DFT results

DFT-r2SCAN run on Ga3P2As in Cm, monoclinic, neutral Ga antisite on the As site (site 2 of 2), cell size N_atoms = 36 finished: mean radial displacement of the defect's first coordination shell (positive outward) = 0.006 Å, maximum host-atom displacement = 0.099 Å
DFT-PBEsol run on H2MnO2, nanosheet finished: largest atomic spin magnetic moment = 4.485 μB
r2SCAN+rVV10 run on Hf2GeSiO8 in I-4, tetragonal (remark: doubtful) finished: directional harmonic mean hole mass ⟨1/m_h*⟩⁻¹ = 1.464 m_0
DFT (LDA) run on (110)-oriented fcc Ag surface, d_slab = 17.6 Å (remark: doubtful: it includes the strain energy of another functional's geometry) finished: E_surf = 1.29 J/m2 [measured: Ag (Fm-3m): mean surface energy 1.14 J/m²]
DFT-r2SCAN run on Hf3VN4 in R-3m, Zr substituting for Hf (site 1 of 2), 8.33% Zr (remark: doubtful: the cells may differ in a second way, such as a distortion that only some of them made, so their differences needn't come from the stated change) finished: DOS near E_F (about ±0.4 eV) = 0.356 states/eV per atom
LAK run on Sc3InN4 in Fmmm, orthorhombic, S substitutional on N (site 2 of 3), on 1 of 16 sublattice sites finished: calculated largest E_g near the Fermi energy = 1.384 eV, calculated HOMO-LUMO energy gap ΔE_HL = 0.000 eV
DFT-PBE run on Ta in Im-3m, (111) surface, 6.6 Å film finished: workfunction = 3.77 eV [measured: work function 4 eV (bcc, single crystal, (111) face, thermionic emission)]
MACE-MPA-0 (machine-learned potential) run on (100)-oriented Li2Sr2CTe surface in Pmn21, orthorhombic, d_slab = 8.2 Å finished: E_surf = 0.28 J/m2
HSE06@PBE run on (111)-oriented antifluorite K2PtBr6 surface, d_slab = 11.5 Å finished: ionization energy = 7.04 eV
DFT-PBE run on Ga3Al2PAs4 in Cm, monoclinic finished: D_calc = 4.274 g cm⁻³, avg. NN distance r_NN = 2.445 Å, a-axis lattice constant = 13.35 Å, unit cell dimension b = 4.030 Å, lattice parameter c = 9.857 Å, β (conventional cell) = 119.5 deg
DFT-PBE run on In2GaAs2Sb in Imm2, (010) surface, 13.1 Å film finished: ionization energy = 4.58 eV
DFT-PBEsol run on (010)-oriented monoclinic NbTe2 surface, d_slab = 3.6 Å finished: DOS near E_F (about ±0.4 eV) = 0.800 states/eV per atom